Compound & Symmetry & Functional & Result \\
\hline
Au3Mg2Cu2 & I4mm, No. 107 & r2SCAN & volumetric mass density 11.38 g cm⁻³; ⟨dNN⟩ 2.707 Å; mean separation ⟨d⟩ between magnesium and its 10 closest neighbors 2.776 Å; mean separation ⟨d⟩ between copper and its 10 closest neighbors 2.758 Å \\
Ag2Cu3AuI8 & C2 & r2SCAN & volumetric mass density 5.761 g cm⁻³; ⟨dNN⟩ 2.626 Å; unit-cell parameter a 8.767 Å; b lattice parameter 12.12 Å; unit-cell parameter c 8.779 Å; β (conventional cell) 90.12 ° \\
Sm3YRh4 & Im-3m, No. 229 & PBEsol & volumetric mass density 9.949 g cm⁻³; ⟨dNN⟩ 2.955 Å; unit-cell parameter a 6.823 Å; mean separation ⟨d⟩ between samarium and its 8 closest neighbors 2.955 Å; mean separation ⟨d⟩ between yttrium and its 8 closest neighbors 2.955 Å \\
Ti4Ag3Au5 & Imm2, No. 44 & r2SCAN & volumetric mass density 12.03 g cm⁻³; ⟨dNN⟩ 2.792 Å; unit-cell parameter a 4.332 Å; b lattice parameter 4.335 Å; unit-cell parameter c 22.06 Å; mean separation ⟨d⟩ between silver and its 12 closest neighbors 2.940 Å \\
Nb4Pd9Pt3 & Cm, No. 8 & r2SCAN & volumetric mass density 12.90 g cm⁻³; ⟨dNN⟩ 2.752 Å; unit-cell parameter a 9.736 Å; b lattice parameter 9.146 Å; unit-cell parameter c 7.368 Å; β (conventional cell) 131.3 ° \\
Sr2SnPbH12 & R-3, No. 148 & r2SCAN & volumetric mass density 4.566 g cm⁻³; ⟨dNN⟩ 1.980 Å; unit-cell parameter a 6.943 Å; unit-cell parameter c 13.41 Å; mean separation ⟨d⟩ between lead and its 6 closest neighbors 1.938 Å; mean separation ⟨d⟩ between tin and its 6 closest neighbors 1.859 Å \\
TiVNi2Si2Ge2 & Fmmm, No. 69 & r2SCAN & volumetric mass density 6.715 g cm⁻³; ⟨dNN⟩ 2.523 Å; unit-cell parameter a 6.939 Å; b lattice parameter 7.328 Å; unit-cell parameter c 8.123 Å; mean separation ⟨d⟩ between silicon and its 12 closest neighbors 2.643 Å \\
Ga2AlAsP2 & C2221 & PBEsol & volumetric mass density 3.995 g cm⁻³; ⟨dNN⟩ 2.376 Å; unit-cell parameter a 5.520 Å; b lattice parameter 16.55 Å; unit-cell parameter c 5.519 Å; mean separation ⟨d⟩ between phosphorus and its 4 closest neighbors 2.367 Å \\
ZnCd3Hg6S4Te6 & Pm & r2SCAN & volumetric mass density 6.766 g cm⁻³; ⟨dNN⟩ 2.644 Å; unit-cell parameter a 7.679 Å; b lattice parameter 4.428 Å; unit-cell parameter c 18.23 Å; β (conventional cell) 98.13 ° \\
ordered In0.25Al0.625Ga0.125Te0.5S0.5 & Cm, No. 8 & HSE06+D3 & volumetric mass density 4.073 g cm⁻³; ⟨dNN⟩ 2.515 Å; unit-cell parameter a 34.35 Å; b lattice parameter 3.872 Å; unit-cell parameter c 6.705 Å; β (conventional cell) 101.2 ° \\
AgTeCl6 & Fm-3m, No. 225 & r2SCAN & volumetric mass density 2.856 g cm⁻³; ⟨dNN⟩ 2.488 Å; unit-cell parameter a 10.14 Å; mean nearest-neighbour distance of Cl 2.472 Å \\
Nb3VB4 & Cm & r2SCAN & volumetric mass density 7.124 g cm⁻³; ⟨dNN⟩ 2.104 Å; unit-cell parameter a 6.486 Å; b lattice parameter 6.233 Å; unit-cell parameter c 4.595 Å; β (conventional cell) 110.7 ° \\
Zr2FeRuCo8 & P-4m2, No. 115 & r2SCAN & volumetric mass density 8.742 g cm⁻³; ⟨dNN⟩ 2.513 Å; mean separation ⟨d⟩ between iron and its 16 closest neighbors 2.831 Å; mean separation ⟨d⟩ between ruthenium and its 16 closest neighbors 2.831 Å \\
Lu4Te3S2O2 & C2 & r2SCAN & volumetric mass density 7.280 g cm⁻³; ⟨dNN⟩ 2.411 Å; unit-cell parameter a 6.415 Å; b lattice parameter 13.53 Å; unit-cell parameter c 6.399 Å; β (conventional cell) 104.4 ° \\
ordered Mg0.4Cd0.4Zn0.2S0.6Se0.4 & Cm, No. 8 & HSE06 & volumetric mass density 4.019 g cm⁻³; ⟨dNN⟩ 2.458 Å; unit-cell parameter a 13.65 Å; b lattice parameter 4.098 Å; unit-cell parameter c 10.09 Å; β (conventional cell) 119.8 ° \\
Mg2Hg4Se5S & P1, No. 1 & r2SCAN & volumetric mass density 6.365 g cm⁻³; ⟨dNN⟩ 2.571 Å; unit-cell parameter a 7.393 Å; b lattice parameter 7.430 Å; unit-cell parameter c 7.433 Å; mean separation ⟨d⟩ between sulfur and its 4 closest neighbors 2.547 Å \\
CoNi4Al3 & Cmmm & PBEsol & volumetric mass density 6.902 g cm⁻³; ⟨dNN⟩ 2.421 Å; unit-cell parameter a 6.630 Å; b lattice parameter 7.348 Å; unit-cell parameter c 3.700 Å; mean separation ⟨d⟩ between cobalt and its 8 closest neighbors 2.460 Å \\
Co2Cu2Ni & C2/m, No. 12 & r2SCAN & volumetric mass density 9.151 g cm⁻³; ⟨dNN⟩ 2.427 Å; unit-cell parameter a 7.786 Å; b lattice parameter 3.528 Å; unit-cell parameter c 5.484 Å; β (conventional cell) 133.0 ° \\
ordered Zn0.2Cd0.8Se0.2S0.2Te0.6 & Cm, No. 8 & HSE06 & volumetric mass density 5.501 g cm⁻³; ⟨dNN⟩ 2.636 Å; unit-cell parameter a 23.23 Å; b lattice parameter 4.396 Å; unit-cell parameter c 6.184 Å; β (conventional cell) 105.3 ° \\
Sc2HfO5 & Cmcm, No. 63 & r2SCAN & volumetric mass density 5.389 g cm⁻³; ⟨dNN⟩ 2.037 Å; unit-cell parameter a 3.933 Å; b lattice parameter 10.43 Å; unit-cell parameter c 10.47 Å; mean separation ⟨d⟩ between hafnium and its 6 closest neighbors 2.083 Å \\
Pd5Pt3Si & Imm2, No. 44 & r2SCAN & volumetric mass density 14.34 g cm⁻³; ⟨dNN⟩ 2.672 Å; unit-cell parameter a 3.909 Å; b lattice parameter 8.221 Å; unit-cell parameter c 8.254 Å; mean separation ⟨d⟩ between palladium and its 12 closest neighbors 2.761 Å \\
LaY5As3P3 & Cm & r2SCAN & volumetric mass density 5.061 g cm⁻³; ⟨dNN⟩ 2.863 Å; unit-cell parameter a 7.129 Å; b lattice parameter 12.35 Å; unit-cell parameter c 7.126 Å; β (conventional cell) 109.5 ° \\
ordered PbSe0.25Te0.5S0.25 & Cmmm, No. 65 & r2SCAN & volumetric mass density 7.823 g cm⁻³; ⟨dNN⟩ 3.129 Å; unit-cell parameter a 8.949 Å; b lattice parameter 12.66 Å; unit-cell parameter c 4.477 Å; mean separation ⟨d⟩ between tellurium and its 6 closest neighbors 3.166 Å \\
ordered Cu2GeSe0.5S0.5Te2 & Cm, No. 8 & r2SCAN & volumetric mass density 5.791 g cm⁻³; ⟨dNN⟩ 2.415 Å; unit-cell parameter a 7.035 Å; b lattice parameter 12.33 Å; unit-cell parameter c 7.035 Å; β (conventional cell) 106.4 ° \\
Li3MgW2Pd18 & I4mm, No. 107 & r2SCAN & volumetric mass density 10.95 g cm⁻³; ⟨dNN⟩ 2.707 Å; unit-cell parameter a 5.506 Å; unit-cell parameter c 23.28 Å; mean separation ⟨d⟩ between magnesium and its 12 closest neighbors 2.777 Å; mean separation ⟨d⟩ between lithium and its 12 closest neighbors 2.763 Å \\
Zr3Co3Zn2Hg & Amm2, No. 38 & PBEsol & volumetric mass density 9.281 g cm⁻³; ⟨dNN⟩ 2.511 Å; unit-cell parameter a 3.340 Å; b lattice parameter 12.13 Å; unit-cell parameter c 6.907 Å; mean separation ⟨d⟩ between zinc and its 12 closest neighbors 2.810 Å \\
Cu2ZnGeTeSe3 & Cm, No. 8 & r2SCAN & volumetric mass density 5.662 g cm⁻³; ⟨dNN⟩ 2.430 Å; unit-cell parameter a 8.087 Å; b lattice parameter 8.019 Å; unit-cell parameter c 6.962 Å; β (conventional cell) 125.1 ° \\
CuAg3Cd2Ge2Te8 & C2, No. 5 & PBEsol & volumetric mass density 6.069 g cm⁻³; ⟨dNN⟩ 2.642 Å; unit-cell parameter a 8.886 Å; b lattice parameter 12.30 Å; unit-cell parameter c 8.902 Å; β (conventional cell) 90.01 ° \\
Na4Zn2TiSnS2Se6 & Cm & HSE06 & volumetric mass density 3.846 g cm⁻³; ⟨dNN⟩ 2.521 Å; unit-cell parameter a 13.71 Å; b lattice parameter 7.991 Å; unit-cell parameter c 7.591 Å; β (conventional cell) 105.6 ° \\
CoRu5Ni2Cu6 & Amm2 & PBEsol & volumetric mass density 10.55 g cm⁻³; ⟨dNN⟩ 2.498 Å; unit-cell parameter a 3.677 Å; b lattice parameter 3.678 Å; unit-cell parameter c 24.75 Å; mean separation ⟨d⟩ between cobalt and its 12 closest neighbors 2.566 Å \\
Pd6Cu6InSn2 & C2/m, No. 12 & r2SCAN & volumetric mass density 10.29 g cm⁻³; ⟨dNN⟩ 2.628 Å; unit-cell parameter a 8.389 Å; b lattice parameter 11.96 Å; unit-cell parameter c 5.976 Å; β (conventional cell) 132.4 ° \\
BaPtO3 (barium platinate) & P63mc, No. 186 & PBEsol & volumetric mass density 8.194 g cm⁻³; ⟨dNN⟩ 2.165 Å; unit-cell parameter a 5.651 Å; unit-cell parameter c 5.575 Å; mean separation ⟨d⟩ between platinum and its 6 closest neighbors 2.029 Å \\